First-principles data

We ran r²SCAN+rVV10 on Mg₃Ge₂O₅(OH)₄ (P31m, no. 157) and found that its energy of formation is -2.06 eV per atom.
When Nb2CoIr9 (P4/mmm) is calculated with r2SCAN, the states at Fermi level with spin-orbit coupling is 0.63 per eV per atom and the cohesive energy with spin-orbit coupling is 6.65 eV/atom.
We ran r2SCAN on TaNb₆Pd intermetallic (I4/mmm, no. 139) and found that its states at the Fermi level per eV per atom of its element (Ta 5d) is 0.87, its states at the Fermi level per eV per atom of its element (Nb 4d) is 0.66 and its states at the Fermi level per eV per atom of its element (Pd 4d) is 0.26.
When ordered Cd₀.₅Zn₀.₅Te₀.₅Se₀.₅ (R3m, no. 160) is calculated with r2SCAN, the r2SCAN gap without the coupling is 0.39 eV.
We ran r²SCAN+U on the tantalum vanadium molybdenum oxide TaVMoO₆ (P3̄1c, no. 163) and found that its net moment is 0.44 μB per atom.
When SrPt₄Bi intermetallic (F4̄3m, no. 216) is calculated with r2SCAN, the volume is 19.4 Å³ per atom.
When C15 TiFe₂ (Fd3̄m, no. 227) is calculated with r2SCAN, the colour CIELAB (L*) is 83, the colour CIELAB (a*) is -1, the colour CIELAB (b*) is 10 and the colour CIELAB (C*) is 10.
When the lanthanum gallium iridium oxide LaGaIrO₆ (P3̄1c, no. 163) is calculated with r2SCAN, the electrons per atom (filled shells, La 5d) is 1.0, the band centre from the valence band top (filled shells, La 5d) is -3.34 eV, the electrons per atom (filled shells, La 4f) is 0.2, the band centre from the valence band top (filled shells, La 4f) is -2.21 eV, the electrons per atom (filled shells, Ga 4s) is 0.5 and the band centre from the valence band top (filled shells, Ga 4s) is -5.80 eV.
When Ce₂PoO₆ (P3̄m1, no. 164) is calculated with r2SCAN, the distance to the next valence band is 0.54 eV.
We ran r²SCAN+U on BaCoCm₂O₅ (Immm, no. 71) and found that its mean Bader basin volume (Ba) is 23.8 Å³, its mean Bader basin volume (Co) is 8.9 Å³, its mean Bader basin volume (Cm) is 17.0 Å³ and its mean Bader basin volume (O) is 13.1 Å³.
When the rubidium silver neptunium selenide RbAgNpSe₃ (Cmcm, no. 63) is calculated with r²SCAN+rVV10, the net moment is 0.00 μB per atom.
We ran r2SCAN on Sc5NiPd4 (P4/mmm) and found that its unscreened plasma energy of free electrons is 6.25 eV, its least unscreened plasma energy over polarisations is 5.91 eV, its lowest plasmon is 11.00 eV, its plasmonic quality −ε1/ε2 at 633 nm is 0.58, its sunlight absorbed by an opaque piece is 38 % and its daylight through a 10 nm film is 55 %.